Calculated properties

crystal, symmetry, method, remark, result
Pt2Ta, I4/mmm, r2SCAN meta-GGA, -, unit-cell parameter a 3.390 Å; c-axis length 8.436 Å; calculated density 19.57 g/cm3; average nearest-neighbor distance ⟨dNN⟩ 2.739 Å; average distance d_avg from Ta to the 10 nearest atoms 2.777 Å
Au4Si, C2221, r2SCAN meta-GGA, -, unit-cell parameter a 5.971 Å; b-axis length 7.818 Å; c-axis length 7.856 Å; calculated density 14.78 g/cm3; average nearest-neighbor distance ⟨dNN⟩ 2.480 Å; smallest interatomic separation 2.467 Å
Ge2SbAsF10, P1, r2SCAN+rVV10, doubtful: two programs disagree under rev-vdW-DF2, unit-cell parameter a 5.515 Å
Hg3Se2Te, P31m, r2SCAN meta-GGA, -, unit-cell parameter a 7.737 Å; c-axis length 7.322 Å; calculated density 7.763 g/cm3; average nearest-neighbor distance ⟨dNN⟩ 2.709 Å; average distance d_avg from Hg to the 4 nearest atoms 2.740 Å